Simulation summary

crystal  system  method  remark  result
oxygen vacancy in low-density amorphous InGaZnO4 (5.53 g/cm³)  mean over sites  r2SCAN meta-GGA  a learned potential made the glass; probably too shallow; leaves out levels buried in the valence band, so may be too shallow; some of its traps are shallow in r2SCAN, and may ionise in a larger cell  occupied KS defect level relative to the CBM, charge state 0 -0.76 eV
O-vacancy defect in a-In-Ga-Zn-O of metal composition In:Ga:Zn = 3:2:1 (atomic)  mean over 4 sites with 1 In + 1 Ga + 1 Zn around the O site  HSE06 hybrid DFT  a learned potential made the glass; probably too shallow; leaves out levels buried in the valence band; some of its traps are shallow in r2SCAN, and may ionise in a larger cell  occupied KS defect level relative to the CBM, charge state 0 -1.18 eV
oxygen vacancy in amorphous Ga2O3  mean over sites  HISS  a learned potential made the glass; leaves out levels buried in the valence band, so may be too shallow  occupied KS defect level relative to the CBM, charge state 0 -3.14 eV
V_O in a-Ga-Zn-O (Ga:Zn = 1:1)  mean over 9 sites with 2 Ga + 1 Zn around the O site  HSE06 hybrid DFT  a learned potential made the glass; probably too shallow; leaves out levels buried in the valence band  occupied KS defect level relative to the CBM, charge state 0 -2.16 eV
O-vacancy defect in a-In-Ga-Zn-O of metal composition In:Ga:Zn = 1:3:6 (atomic)  mean over sites  r2SCAN meta-GGA  a learned potential made the glass; probably too shallow; leaves out levels buried in the valence band, so may be too shallow; some of its traps are shallow in r2SCAN, and may ionise in a larger cell  occupied KS defect level relative to the CBM, charge state 0 -0.99 eV
O-vacancy defect in a-In-Ga-Zn-O of metal composition In:Ga:Zn = 2:1:3 (atomic)  mean over 4 sites with 2 In + 2 Zn around the O site  HSE06 hybrid DFT  a learned potential made the glass; probably too shallow; leaves out levels buried in the valence band; some of its traps are shallow in r2SCAN, and may ionise in a larger cell  occupied KS defect level relative to the CBM, charge state 0 -1.29 eV
a-In2O3 with interstitial H  mean over sites  DD-PBE0  a learned potential made the glass; not checked against measurements; leaves out levels buried in the valence band, so may be too shallow; some of its traps are shallow in r2SCAN, and may ionise in a larger cell  filled Kohn-Sham defect level relative to the conduction band minimum (charge -1, as a hydroxyl beside two trapped electrons) -1.07 eV
an O vacancy in amorphous In-Ga oxide (In:Ga = 1:1)  mean over sites  r2SCAN meta-GGA  a learned potential made the glass; probably too shallow; leaves out levels buried in the valence band, so may be too shallow; some of its traps are shallow in r2SCAN, and may ionise in a larger cell  occupied KS defect level relative to the CBM, charge state 0 -0.85 eV
O-vacancy defect in a-In-Ga-Zn-O of metal composition In:Ga:Zn = 5:1:6 (atomic)  mean over 7 sites with 2 In + 2 Zn around the O site  HSE06 hybrid DFT  a learned potential made the glass; probably too shallow; leaves out levels buried in the valence band; some of its traps are shallow in r2SCAN, and may ionise in a larger cell  occupied KS defect level relative to the CBM, charge state 0 -0.86 eV
V_O in a-In-Zn-O (In:Zn = 1:3)  mean over sites  DD-PBE0  a learned potential made the glass; may be too deep; leaves out levels buried in the valence band, so may be too shallow; some of its traps are shallow in r2SCAN, and may ionise in a larger cell  occupied KS defect level relative to the CBM, charge state 0 -1.49 eV
O vacancy holding one H in amorphous In-Zn oxide (In:Zn = 2:1)  mean over 6 sites with 3 In around the site  HSE06 hybrid DFT  a learned potential made the glass; not checked against measurements; leaves out levels buried in the valence band; some of its traps are shallow in r2SCAN, and may ionise in a larger cell  occupied KS defect level relative to the CBM, charge state -1 -0.55 eV
V_O in a-In-Zn-O (In:Zn = 5:1)  mean over sites  HISS  a learned potential made the glass; leaves out levels buried in the valence band, so may be too shallow; some of its traps are shallow in r2SCAN, and may ionise in a larger cell  occupied KS defect level relative to the CBM, charge state 0 -1.11 eV
O vacancy holding one H in amorphous Ga-Zn oxide (Ga:Zn = 5:1)  mean over sites  HSE06 hybrid DFT  a learned potential made the glass; not checked against measurements; leaves out levels buried in the valence band, so may be too shallow  occupied KS defect level relative to the CBM, charge state -1 -1.94 eV
an O vacancy in amorphous In-Ga-Zn oxide (In:Ga:Zn = 10:1:1)  mean over sites  HISS  a learned potential made the glass; leaves out levels buried in the valence band, so may be too shallow; some of its traps are shallow in r2SCAN, and may ionise in a larger cell  occupied KS defect level relative to the CBM, charge state 0 -1.32 eV
O vacancy holding one H in amorphous In-Zn oxide (In:Zn = 1:2)  mean over sites  HISS  a learned potential made the glass; not checked against measurements; leaves out levels buried in the valence band, so may be too shallow; some of its traps are shallow in r2SCAN, and may ionise in a larger cell  occupied KS defect level relative to the CBM, charge state -1 -0.78 eV
V_O in a-In-Ga-O (In:Ga = 3:1)  mean over sites  DD-PBE0  a learned potential made the glass; may be too deep; leaves out levels buried in the valence band, so may be too shallow; some of its traps are shallow in r2SCAN, and may ionise in a larger cell  occupied KS defect level relative to the CBM, charge state 0 -1.65 eV
an O vacancy holding one H in amorphous In-Ga-Zn oxide (In:Ga:Zn = 2:1:2)  mean over sites  HSE06 (relaxed in HSE06)  a learned potential made the glass; not checked against measurements; leaves out levels buried in the valence band, so may be too shallow; some of its traps are shallow in r2SCAN, and may ionise in a larger cell  occupied KS defect level relative to the CBM, charge state -1 -0.86 eV
interstitial H in amorphous Ga-Zn oxide (Ga:Zn = 1:5)  mean over sites  HSE06 hybrid DFT  a learned potential made the glass; not checked against measurements; leaves out levels buried in the valence band, so may be too shallow; some of its traps are shallow in r2SCAN, and may ionise in a larger cell  filled Kohn-Sham defect level relative to the conduction band minimum (charge -1, as a hydroxyl beside two trapped electrons) -1.04 eV